Simulation summary

| Compound | Symmetry | Theory | Result |
|---|---|---|---|
| KBrO3 (potassium bromate) | #160 | DFT (r2SCAN) | highest vibration at Γ, without the longitudinal shift 800 cm⁻¹; strongest Raman line between 700 and 1400 cm⁻¹ 800 cm⁻¹; scattering efficiency of the strongest Raman line between 700 and 1400 cm⁻¹ 418.6 10⁻⁹ per cm and steradian; scattering efficiency of all the Raman lines between 700 and 1400 cm⁻¹, longitudinal ones aside 712.9 10⁻⁹ per cm and steradian; share of the strongest Raman line between 700 and 1400 cm⁻¹ in the spectrum's area 48 % |
| NaLiNb2O6 | #146 | DFT (r2SCAN) | electronic permittivity 4.77; lowest optical vibration at Γ 138 cm⁻¹; highest vibration at Γ, with the longitudinal shift 907 cm⁻¹; mean frequency of the polar vibrations 196 cm⁻¹ |